First-principles data

At the r²SCAN+rVV10 level, C2H6Ag2N12 [C2/c] shows an electron effective mass of 14.00 m_e.
At the r2SCAN level, KSbTeO₆ [P312] shows an electron effective mass of 0.53 m_e.